Relaxed structures from a DFT study of these cases:
- Sn on Ga's site with added H near the interface of amorphous Al2O3 on β-Ga2O3(-201)
- Sn on Ga's site near the interface of amorphous Al2O3 on β-Ga2O3(-201)

They can include metastable forms and reference structures, such as a clean host or a free molecule. Learned potentials proposed many of the starting structures, and made any amorphous part.

A periodic cell (Al48Ga59HO162Sn, charge +2), relaxed in r2SCAN:
271
Lattice="10.5862 0 0 0.3246 10.5813 0 0 0 25.3893" pbc="T T T"
Al 0.456 9.938 0.018
Ga 5.969 8.678 0.124
Ga 3.677 6.657 0.204
Ga 9.875 2.26 0.337
Ga 7.822 0.141 0.411
Ga 1.684 4.238 0.431
O 3.369 4.86 0.832
O 5.441 6.944 0.797
O 0.975 2.682 1.096
O 0.39 5.518 1.077
O 7.593 9.082 1.054
O 4.761 9.947 1.107
O 9.585 0.471 1.181
O 3.876 1.911 1.235
O 6.2 4.016 1.162
O 8.382 6.135 1.163
O 6.647 1.425 1.272
O 2.611 7.684 1.286
O 10.479 8.491 1.309
O 1.845 10.43 1.31
O 8.813 3.379 1.419
Ga 6.453 5.879 2.013
Ga 4.335 3.757 2.076
Ga 3.21 9.274 2.144
Ga 2.075 1.599 2.215
Ga 1.031 7.179 2.221
Ga 8.686 8.021 2.179
Ga 5.07 0.785 2.4
Ga 7.264 2.891 2.47
Ga 9.38 4.943 2.463
Ga 10.835 10.11 2.614
O 4.938 5.301 3.137
O 2.766 3.2 3.174
O 7.119 7.353 3.169
O 3.314 0.382 3.289
O 5.5 2.514 3.337
O 9.889 6.713 3.258
O 7.665 4.631 3.353
O 2.055 6.041 3.441
O 4.27 8.199 3.436
O 1.484 8.829 3.394
O 0.63 1.066 3.496
O 9.261 9.439 3.469
O 6.435 10.262 3.535
O 8.308 1.771 3.616
O 10.509 3.94 3.585
Ga 3.775 6.496 3.925
Ga 1.655 4.357 4.047
Ga 5.979 8.534 3.997
Ga 7.788 0.097 4.138
Ga 10.004 2.263 4.117
Ga 3.178 0.527 5.125
Ga 9.751 6.888 5.113
Ga 5.373 2.63 5.179
Ga 7.56 4.761 5.185
Ga 1.367 8.962 5.213
O 9.248 5.227 5.749
O 4.86 0.96 5.764
O 7.052 3.093 5.778
O 0.831 7.304 5.772
O 3.035 9.456 5.773
O 4.226 3.836 5.932
O 1.491 4.505 5.928
O 6.411 5.957 5.933
O 3.658 6.616 5.865
O 8.596 8.055 5.945
O 5.836 8.714 5.909
O 7.664 0.257 5.992
O 2.061 1.724 5.957
O 9.861 2.397 5.979
O 10.788 10.16 5.993
Ga 0.484 1.158 6.936
Ga 2.674 3.263 6.934
Ga 4.861 5.367 6.897
Ga 1.897 6.24 6.939
Ga 7.058 7.479 6.926
Ga 4.089 8.341 6.884
Ga 8.095 2.02 6.987
Ga 10.29 4.152 6.958
Ga 9.206 9.598 6.953
Ga 6.231 10.471 6.976
O 9.3 0.778 7.985
O 6.539 1.429 8.022
O 0.92 2.92 7.971
O 8.748 3.55 8.017
O 3.116 5.038 7.968
O 0.354 5.663 8.018
O 5.288 7.105 7.95
O 2.536 7.798 7.993
O 7.422 9.225 7.991
O 4.663 9.854 8.055
O 1.508 0.12 8.212
O 3.718 2.24 8.218
O 5.884 4.347 8.246
O 8.062 6.426 8.242
O 10.211 8.536 8.224
Ga 3.208 0.572 8.72
Ga 1.323 9.006 8.65
Ga 5.417 2.652 8.787
Ga 7.602 4.733 8.793
Ga 9.768 6.843 8.786
H 3.911 8.844 9.627
Ga 9.176 0.935 9.822
Ga 0.77 3.063 9.809
Ga 2.999 5.104 9.808
Ga 5.379 7.055 9.768
Ga 7.332 9.389 9.837
O 0.286 1.383 10.378
O 2.473 3.459 10.401
O 9.022 9.834 10.403
O 4.646 5.576 10.491
O 6.915 7.696 10.452
O 4.121 8.402 10.475
O 5.866 0.013 10.628
O 3.121 0.592 10.617
O 8.029 2.133 10.612
O 10.188 4.235 10.609
O 1.808 6.277 10.631
O 1.276 9.128 10.56
O 5.287 2.771 10.664
O 7.468 4.9 10.673
O 9.7 7.008 10.674
Ga 1.33 0.355 11.584
Ga 6.516 1.554 11.652
Ga 3.532 2.44 11.658
Ga 8.66 3.643 11.661
Ga 5.719 4.507 11.738
Ga 0.207 5.7 11.68
Ga 7.914 6.622 11.736
Sn 2.397 7.862 11.705
Ga 10.007 8.773 11.654
Ga 4.71 10.129 11.737
O 1.991 1.819 12.622
O 10.724 10.288 12.589
O 4.734 1.196 12.737
O 6.942 3.294 12.746
O 4.139 3.946 12.681
O 6.343 6.061 12.705
O 8.523 8.18 12.686
O 2.93 9.613 12.669
O 7.539 0.443 12.823
O 9.729 2.569 12.813
O 1.313 4.683 12.839
O 9.131 5.417 12.774
O 0.675 7.559 12.817
O 5.685 8.893 12.798
O 3.537 6.8 12.953
Ga 9.236 0.896 13.367
Ga 0.822 3.005 13.407
Ga 7.364 9.367 13.441
Ga 2.979 5.102 13.5
Ga 5.23 7.26 13.521
Al 2.801 9.762 14.483
Al 4.672 1.234 14.564
Al 6.896 3.396 14.564
Al 9.139 5.509 14.618
Al 0.558 7.656 14.676
O 4.468 10.161 14.917
O 6.306 1.771 14.99
O 1.301 0.291 15.119
O 8.561 3.885 15.059
O 0.193 5.976 15.109
O 9.088 0.987 15.188
O 0.746 2.954 15.225
O 5.673 4.554 15.215
O 2.175 8.254 15.166
O 2.892 5.074 15.29
O 8.005 6.692 15.311
O 5.333 7.384 15.34
O 7.254 9.503 15.265
O 3.523 2.336 15.361
O 9.975 8.775 15.413
Al 1.848 1.743 16.031
Al 6.443 6.086 15.966
Al 7.298 0.703 16.14
Al 4.072 3.911 16.132
Al 9.638 2.76 16.229
Al 5.564 9.073 16.195
Al 10.479 10.376 16.208
Al 1.356 5.158 16.472
Al 8.455 8.306 16.46
O 5.629 0.159 17.046
O 7.964 2.292 17.038
Al 2.341 8.328 17.01
O 0.11 1.402 17.121
O 10.472 4.19 17.195
O 8.715 10.22 17.245
O 1.483 6.799 17.327
O 6.744 8.088 17.348
O 3.951 9.075 17.252
O 2.648 4.176 17.44
O 6.949 5.246 17.413
O 1.044 9.498 17.44
O 2.604 1.057 17.552
O 5.096 3.523 17.672
O 9.307 7.19 17.708
Al 4.091 0.164 17.936
Al 6.98 3.403 18.113
Al 1.074 0.458 18.305
Al 8.229 5.928 18.393
Al 3.81 4.112 18.743
Al 0.323 7.405 18.71
Al 7.791 0.519 18.858
Al 10.221 4.087 18.935
O 8.47 4.234 19.002
Al 6.622 8.254 19.136
O 6.627 1.9 19.163
O 10.699 5.735 19.56
O 2.105 7.903 19.59
O 4.374 0.44 19.675
O 4.172 5.562 19.662
O 7.484 6.793 19.734
O 4.916 8.336 19.712
O 7.545 9.616 19.719
O 0.479 2.85 19.85
O 9.157 0.677 19.894
O 10.301 8.577 19.924
O 1.176 0.161 19.964
O 3.49 2.925 20.005
Al 3.602 7.172 20.124
Al 5.219 2.059 20.288
Al 1.945 3.053 20.829
Al 4.412 9.707 20.805
Al 10.535 1.262 20.919
Al 1.232 9.095 20.854
Al 9.061 9.587 20.885
O 5.817 3.715 20.961
Al 5.03 5.293 21.342
Al 0.327 5.808 21.314
Al 7.987 6.483 21.413
O 1.664 4.645 21.67
O 9.244 5.228 21.844
O 4.084 6.854 21.806
O 2.912 9.408 21.767
O 8.648 8.022 21.933
O 10.602 10.226 21.929
O 5.402 1.468 21.981
O 1.57 1.809 21.96
O 0.914 7.316 21.992
O 6.405 6.231 22.085
O 5.542 9.308 22.093
O 9.497 2.201 22.239
O 8.144 10.54 22.32
Al 6.161 0.06 22.752
Al 5.61 3.131 22.763
O 4.29 4.398 22.762
Al 5.481 7.632 22.833
Al 8.893 3.726 22.901
Al 9.256 0.641 23.218
Al 2.65 4.748 23.171
O 7.194 3.702 23.491
Al 3.101 9.399 23.559
Al 1.737 1.709 23.683
Al 0.979 7.363 23.729
Al 8.623 8.283 23.681
O 6.916 7.954 24.002
O 3.054 0.52 24.103
O 2.062 3.396 24.155
O 2.186 6.119 24.219
O 9.866 7.034 24.238
O 4.263 8.145 24.196
O 1.522 8.944 24.264
O 0.233 1.022 24.364
O 5.27 2.417 24.41
O 9.754 4.132 24.42
O 9.404 9.724 24.411
O 6.203 10.494 24.511
O 8.253 1.67 24.681
Al 4.487 0.972 25.136
Al 6.819 2.882 25.14
Al 9.577 5.654 25.292

A periodic cell (Al48Ga59HO162Sn, charge +2), relaxed in r2SCAN:
271
Lattice="10.5862 0 0 0.3246 10.5813 0 0 0 25.3893" pbc="T T T"
Al 0.458 9.939 0.016
Ga 5.972 8.68 0.121
Ga 3.68 6.66 0.195
Ga 9.882 2.261 0.335
Ga 7.827 0.14 0.41
Ga 1.689 4.24 0.429
O 3.374 4.862 0.83
O 5.444 6.945 0.795
O 0.982 2.684 1.099
O 0.39 5.517 1.073
O 7.596 9.081 1.054
O 4.764 9.953 1.101
O 9.589 0.472 1.183
O 3.884 1.915 1.236
O 6.21 4.016 1.16
O 8.382 6.13 1.161
O 6.654 1.426 1.275
O 2.618 7.683 1.286
O 10.483 8.491 1.305
O 1.849 10.432 1.307
O 8.826 3.377 1.427
Ga 6.461 5.88 2.003
Ga 4.343 3.758 2.07
Ga 3.214 9.281 2.136
Ga 2.084 1.603 2.216
Ga 1.032 7.18 2.212
Ga 8.69 8.018 2.174
Ga 5.077 0.787 2.4
Ga 7.275 2.891 2.467
Ga 9.389 4.941 2.463
Ga 10.845 10.108 2.612
O 4.945 5.304 3.133
O 2.78 3.202 3.179
O 7.126 7.346 3.167
O 3.323 0.387 3.288
O 5.514 2.522 3.335
O 9.891 6.711 3.252
O 7.673 4.627 3.361
O 2.051 6.036 3.423
O 4.282 8.21 3.415
O 1.492 8.828 3.391
O 0.64 1.065 3.494
O 9.271 9.434 3.466
O 6.447 10.261 3.527
O 8.312 1.778 3.631
O 10.518 3.939 3.589
Ga 3.768 6.512 3.876
Ga 1.665 4.354 4.048
Ga 5.99 8.532 3.99
Ga 7.801 0.093 4.128
Ga 10.016 2.26 4.117
Ga 3.196 0.526 5.127
Ga 9.754 6.886 5.105
Ga 5.396 2.63 5.175
Ga 7.582 4.754 5.191
Ga 1.381 8.96 5.213
O 4.888 0.961 5.739
O 9.268 5.22 5.75
O 7.055 3.106 5.821
O 3.648 6.63 5.819
O 0.836 7.298 5.752
O 3.053 9.452 5.764
O 1.514 4.496 5.929
O 5.858 8.694 5.894
O 7.689 0.251 5.982
O 2.08 1.721 5.966
O 9.883 2.391 5.981
O 4.261 3.824 5.97
O 6.432 5.928 5.98
O 8.607 8.043 5.952
O 10.803 10.162 5.987
Ga 4.805 5.435 6.808
Ga 10.321 4.142 6.949
Ga 1.89 6.242 6.926
Ga 4.098 8.366 6.911
Ga 6.259 10.456 6.938
Ga 0.513 1.139 6.955
Ga 8.137 2 6.969
Ga 2.696 3.243 6.964
Ga 7.066 7.479 6.952
Ga 9.233 9.585 6.958
O 9.325 0.775 7.99
O 6.586 1.414 8.004
O 0.937 2.911 7.98
O 8.764 3.538 8.009
O 3.137 5.03 7.957
O 0.371 5.653 8.019
O 5.274 7.103 7.952
O 2.539 7.773 7.967
O 7.453 9.217 7.978
O 4.728 9.874 7.997
O 1.542 0.09 8.216
O 3.743 2.187 8.232
O 8.095 6.413 8.241
O 10.254 8.533 8.218
O 5.874 4.347 8.398
Ga 1.369 8.984 8.695
Ga 3.242 0.495 8.757
Ga 5.434 2.513 8.835
Ga 7.717 4.734 8.849
Ga 9.798 6.854 8.785
H 5.396 4.835 9.17
Ga 9.174 0.94 9.834
Ga 0.768 3.06 9.826
Ga 2.956 5.124 9.803
Ga 5.201 7.288 9.799
Ga 7.335 9.393 9.828
O 4.718 5.544 10.305
O 0.284 1.383 10.391
O 2.475 3.468 10.391
O 6.867 7.708 10.412
O 9.019 9.838 10.398
O 5.86 0.033 10.593
O 3.112 0.634 10.631
O 8.018 2.139 10.622
O 10.178 4.243 10.607
O 1.803 6.291 10.635
O 4.051 8.462 10.612
O 1.227 9.13 10.583
O 5.294 2.78 10.671
O 7.47 4.901 10.688
O 9.682 7.008 10.666
Ga 1.325 0.356 11.619
Ga 10.016 8.779 11.65
Ga 6.497 1.541 11.679
Ga 3.524 2.421 11.656
Ga 8.657 3.648 11.688
Ga 0.196 5.723 11.694
Ga 7.885 6.65 11.707
Sn 2.426 7.892 11.7
Ga 4.684 10.052 11.654
Ga 5.715 4.521 11.765
O 1.98 1.84 12.634
O 4.118 3.973 12.64
O 10.705 10.295 12.606
O 4.731 1.182 12.719
O 6.313 6.088 12.677
O 8.513 8.187 12.667
O 2.876 9.655 12.7
O 7.535 0.445 12.831
O 9.722 2.574 12.827
O 6.93 3.304 12.76
O 1.298 4.689 12.84
O 9.111 5.425 12.773
O 0.674 7.554 12.81
O 5.686 8.919 12.828
O 3.522 6.79 12.973
Ga 9.226 0.902 13.38
Ga 0.812 3.016 13.421
Ga 2.961 5.106 13.507
Ga 5.208 7.285 13.519
Ga 7.365 9.368 13.451
Al 4.662 1.226 14.543
Al 2.785 9.774 14.497
Al 6.89 3.392 14.581
Al 9.128 5.515 14.615
Al 0.552 7.66 14.668
O 4.454 10.164 14.937
O 6.293 1.766 14.991
O 1.282 0.299 15.138
O 8.555 3.889 15.063
O 0.183 5.981 15.109
O 9.079 0.995 15.199
O 0.739 2.963 15.238
O 5.663 4.554 15.214
O 2.164 8.259 15.173
O 2.88 5.064 15.295
O 7.994 6.696 15.308
O 5.324 7.387 15.342
O 7.254 9.505 15.275
O 3.518 2.334 15.352
O 9.969 8.779 15.412
Al 1.844 1.751 16.039
Al 6.432 6.091 15.966
Al 7.288 0.702 16.147
Al 4.064 3.905 16.132
Al 9.628 2.762 16.236
Al 5.555 9.074 16.198
Al 10.477 10.38 16.21
Al 1.344 5.155 16.474
Al 8.448 8.31 16.459
O 7.95 2.298 17.038
Al 2.333 8.326 17.012
O 5.628 0.154 17.06
O 0.1 1.408 17.134
O 10.458 4.195 17.201
O 1.478 6.795 17.333
O 3.943 9.073 17.262
O 8.71 10.224 17.252
O 2.636 4.166 17.443
O 6.941 5.247 17.411
O 6.737 8.086 17.35
O 1.036 9.496 17.447
O 2.599 1.059 17.556
O 5.088 3.522 17.674
O 9.3 7.192 17.708
Al 4.084 0.163 17.938
Al 6.971 3.405 18.116
Al 1.069 0.458 18.307
Al 8.221 5.93 18.389
Al 3.801 4.111 18.743
Al 0.315 7.406 18.708
Al 7.783 0.517 18.861
Al 10.211 4.088 18.94
O 8.459 4.237 19.007
Al 6.617 8.253 19.136
O 6.622 1.9 19.167
O 10.691 5.737 19.562
O 2.1 7.904 19.595
O 4.367 0.44 19.678
O 4.166 5.561 19.664
O 7.479 6.793 19.734
O 4.913 8.335 19.717
O 7.538 9.614 19.724
O 9.148 0.676 19.9
O 0.47 2.852 19.855
O 10.296 8.577 19.926
O 1.17 0.163 19.966
O 3.485 2.926 20.009
Al 3.597 7.172 20.124
Al 5.213 2.059 20.289
Al 1.939 3.054 20.829
Al 4.408 9.707 20.805
Al 10.53 1.262 20.918
Al 1.228 9.095 20.853
Al 9.057 9.586 20.884
O 5.813 3.714 20.962
Al 5.027 5.293 21.341
Al 0.324 5.809 21.314
Al 7.984 6.481 21.41
O 1.66 4.647 21.671
O 9.242 5.227 21.847
O 4.08 6.853 21.808
O 2.908 9.409 21.768
O 8.646 8.019 21.932
O 10.599 10.225 21.931
O 5.4 1.468 21.983
O 1.568 1.809 21.961
O 0.912 7.317 21.994
O 6.403 6.23 22.085
O 5.536 9.309 22.096
O 9.495 2.2 22.241
O 8.142 10.536 22.324
Al 6.159 0.06 22.751
Al 5.608 3.131 22.761
O 4.289 4.399 22.765
Al 5.48 7.631 22.831
Al 8.891 3.725 22.899
Al 9.256 0.639 23.216
Al 2.648 4.75 23.168
O 7.193 3.701 23.49
Al 3.1 9.399 23.557
Al 1.739 1.709 23.682
Al 0.977 7.364 23.729
Al 8.623 8.285 23.678
O 6.916 7.954 24.001
O 3.055 0.52 24.103
O 2.063 3.397 24.154
O 2.185 6.118 24.22
O 9.865 7.034 24.239
O 4.263 8.144 24.197
O 1.523 8.944 24.265
O 0.235 1.023 24.366
O 5.27 2.417 24.411
O 9.752 4.128 24.421
O 9.404 9.724 24.413
O 6.207 10.495 24.511
O 8.256 1.672 24.684
Al 4.488 0.97 25.136
Al 6.82 2.88 25.135
Al 9.576 5.651 25.289

A periodic cell (Al48Ga59HO162Sn, charge +1, net moment 1 μB), relaxed in r2SCAN:
271
Lattice="10.5862 0 0 0.3246 10.5813 0 0 0 25.3893" pbc="T T T"
Al 0.459 9.937 0.017
Ga 5.971 8.68 0.12
Ga 3.681 6.658 0.197
Ga 9.881 2.256 0.335
Ga 7.827 0.141 0.407
Ga 1.69 4.237 0.435
O 3.378 4.859 0.816
O 5.446 6.942 0.781
O 7.601 9.078 1.04
O 0.983 2.676 1.087
O 0.394 5.515 1.062
O 8.384 6.129 1.149
O 4.765 9.955 1.089
O 9.589 0.471 1.175
O 3.884 1.913 1.229
O 6.209 4.017 1.151
O 6.655 1.43 1.26
O 2.614 7.688 1.271
O 10.486 8.492 1.294
O 1.849 10.431 1.298
O 8.818 3.38 1.406
Ga 6.461 5.879 2.001
Ga 4.344 3.758 2.068
Ga 3.213 9.28 2.137
Ga 2.084 1.601 2.215
Ga 1.034 7.182 2.212
Ga 8.691 8.018 2.171
Ga 5.074 0.788 2.401
Ga 7.274 2.892 2.465
Ga 9.387 4.941 2.46
Ga 10.846 10.108 2.612
O 4.943 5.306 3.119
O 2.775 3.206 3.16
O 9.892 6.711 3.241
O 7.125 7.348 3.151
O 3.322 0.385 3.28
O 5.513 2.52 3.325
O 7.673 4.627 3.35
O 2.057 6.032 3.406
O 4.286 8.205 3.396
O 1.494 8.827 3.384
O 0.639 1.067 3.482
O 9.269 9.435 3.451
O 6.453 10.256 3.508
O 8.318 1.773 3.612
O 10.521 3.933 3.568
Ga 3.77 6.51 3.882
Ga 1.665 4.355 4.049
Ga 5.99 8.53 3.992
Ga 7.801 0.092 4.128
Ga 10.017 2.259 4.12
Ga 3.195 0.526 5.128
Ga 9.752 6.886 5.103
Ga 5.395 2.63 5.172
Ga 7.581 4.754 5.188
Ga 1.381 8.959 5.214
O 4.892 0.956 5.724
O 9.271 5.215 5.733
O 0.839 7.292 5.738
O 7.06 3.1 5.804
O 3.647 6.629 5.811
O 3.057 9.447 5.75
O 1.509 4.495 5.922
O 8.603 8.046 5.939
O 5.858 8.697 5.886
O 7.689 0.253 5.977
O 2.076 1.723 5.953
O 9.881 2.391 5.976
O 4.256 3.826 5.953
O 6.428 5.931 5.964
O 10.8 10.164 5.973
Ga 4.805 5.433 6.805
Ga 1.888 6.241 6.928
Ga 7.065 7.478 6.948
Ga 4.097 8.367 6.914
Ga 6.258 10.457 6.939
Ga 0.513 1.139 6.955
Ga 8.135 2 6.97
Ga 2.696 3.243 6.96
Ga 10.318 4.143 6.95
Ga 9.233 9.584 6.957
O 3.136 5.026 7.949
O 5.276 7.101 7.944
O 9.326 0.772 7.987
O 6.584 1.415 7.999
O 0.936 2.908 7.976
O 8.761 3.539 8.004
O 0.368 5.652 8.014
O 2.537 7.773 7.961
O 7.455 9.217 7.974
O 4.727 9.876 7.992
O 1.541 0.089 8.211
O 3.741 2.187 8.225
O 8.094 6.413 8.236
O 10.253 8.532 8.214
O 5.871 4.348 8.395
Ga 1.368 8.983 8.702
Ga 3.241 0.495 8.762
Ga 5.432 2.513 8.839
Ga 9.796 6.854 8.79
Ga 7.716 4.735 8.854
H 5.394 4.836 9.166
Ga 9.174 0.937 9.833
Ga 0.769 3.06 9.824
Ga 2.953 5.125 9.799
Ga 5.199 7.288 9.795
Ga 7.333 9.39 9.826
O 4.717 5.543 10.312
O 0.282 1.384 10.4
O 2.475 3.467 10.4
O 6.866 7.706 10.422
O 9.016 9.838 10.408
O 5.863 0.033 10.599
O 3.11 0.638 10.639
O 8.019 2.136 10.63
O 10.175 4.239 10.614
O 1.792 6.285 10.638
O 4.054 8.469 10.615
O 1.219 9.137 10.592
O 5.293 2.78 10.679
O 7.469 4.9 10.697
O 9.676 7.009 10.675
Ga 1.323 0.355 11.623
Ga 6.496 1.54 11.678
Ga 3.522 2.42 11.66
Ga 8.655 3.646 11.689
Ga 0.194 5.72 11.694
Ga 7.884 6.649 11.712
Sn 2.426 7.889 11.698
Ga 10.016 8.779 11.656
Ga 4.683 10.05 11.653
Ga 5.712 4.523 11.766
O 10.704 10.295 12.623
O 4.731 1.181 12.729
O 1.981 1.835 12.652
O 4.122 3.966 12.658
O 6.318 6.082 12.697
O 8.514 8.184 12.683
O 2.875 9.656 12.709
O 7.527 0.451 12.848
O 9.715 2.58 12.845
O 6.929 3.303 12.769
O 9.112 5.423 12.786
O 0.669 7.555 12.821
O 5.68 8.923 12.844
O 1.293 4.691 12.856
O 3.519 6.79 12.989
Ga 9.223 0.903 13.381
Ga 0.811 3.015 13.423
Ga 7.363 9.368 13.45
Ga 2.961 5.105 13.509
Ga 5.207 7.283 13.522
Al 4.662 1.227 14.543
Al 2.785 9.772 14.497
Al 6.887 3.392 14.579
Al 9.128 5.512 14.619
Al 0.551 7.659 14.664
O 6.29 1.768 15.009
O 4.45 10.168 14.956
O 8.548 3.889 15.083
O 10.768 5.982 15.125
O 1.281 0.29 15.156
O 9.078 0.997 15.208
O 0.737 2.957 15.247
O 5.662 4.55 15.227
O 2.163 8.258 15.18
O 2.878 5.061 15.303
O 7.997 6.693 15.324
O 7.254 9.504 15.281
O 3.518 2.331 15.365
O 5.325 7.386 15.352
O 9.971 8.776 15.422
Al 1.845 1.749 16.042
Al 6.431 6.087 15.967
Al 7.292 0.696 16.146
Al 4.063 3.904 16.135
Al 9.629 2.756 16.239
Al 5.557 9.072 16.2
Al 10.481 10.378 16.21
Al 1.344 5.155 16.475
Al 8.449 8.309 16.458
Al 2.335 8.323 17.009
O 5.634 0.148 17.075
O 0.1 1.403 17.144
O 7.956 2.286 17.061
O 10.459 4.193 17.206
O 1.485 6.793 17.344
O 3.943 9.069 17.272
O 8.713 10.219 17.256
O 6.934 5.247 17.42
O 6.741 8.086 17.357
O 2.633 4.165 17.452
O 1.036 9.487 17.457
O 2.599 1.056 17.563
O 5.087 3.519 17.682
O 9.302 7.192 17.714
Al 4.085 0.16 17.938
Al 6.97 3.406 18.121
Al 1.07 0.451 18.309
Al 8.218 5.934 18.39
Al 3.8 4.111 18.747
Al 0.317 7.411 18.707
Al 7.786 0.527 18.853
Al 10.211 4.093 18.943
O 8.459 4.243 19.012
Al 6.62 8.261 19.137
O 6.622 1.904 19.177
O 10.695 5.74 19.565
O 2.101 7.906 19.605
O 4.365 0.443 19.681
O 4.167 5.562 19.665
O 7.479 6.799 19.736
O 4.915 8.337 19.718
O 7.54 9.623 19.724
O 9.15 0.68 19.896
O 0.469 2.858 19.861
O 10.297 8.58 19.927
O 1.172 0.165 19.97
O 3.484 2.929 20.015
Al 3.6 7.174 20.124
Al 5.211 2.061 20.29
Al 1.937 3.058 20.833
Al 4.408 9.709 20.806
Al 10.53 1.264 20.917
Al 1.228 9.097 20.857
Al 9.057 9.593 20.882
O 5.813 3.717 20.964
Al 5.028 5.295 21.343
Al 0.324 5.814 21.315
Al 7.985 6.487 21.411
O 1.661 4.651 21.673
O 9.241 5.231 21.844
O 4.083 6.856 21.807
O 2.91 9.413 21.77
O 8.646 8.024 21.932
O 10.6 10.229 21.929
O 5.399 1.471 21.982
O 1.569 1.812 21.963
O 0.91 7.322 21.995
O 6.404 6.232 22.085
O 5.542 9.311 22.09
O 9.495 2.202 22.236
O 8.144 10.545 22.317
Al 6.161 0.063 22.748
Al 5.609 3.132 22.764
O 4.29 4.402 22.766
Al 5.481 7.636 22.831
Al 8.892 3.726 22.896
Al 9.256 0.643 23.217
Al 2.65 4.751 23.172
O 7.194 3.701 23.488
Al 3.102 9.403 23.559
Al 1.74 1.711 23.684
Al 0.979 7.366 23.73
Al 8.624 8.284 23.68
O 6.917 7.956 23.996
O 3.058 0.523 24.1
O 2.064 3.398 24.152
O 2.19 6.125 24.212
O 9.866 7.033 24.234
O 4.265 8.151 24.19
O 1.523 8.947 24.259
O 0.236 1.022 24.36
O 5.273 2.416 24.408
O 9.757 4.131 24.408
O 9.407 9.723 24.404
O 6.209 10.495 24.503
O 8.259 1.668 24.671
Al 4.493 0.968 25.137
Al 6.823 2.878 25.139
Al 9.58 5.648 25.285
